* triclinic NaCuMn2F8 (P-1): r2SCAN+U largest local moment 4.19 μ_B, J_s 0.63 T, magnetic energy difference ΔE = E_other − E_FM (lowest-energy other order) -42 meV per magnetic atom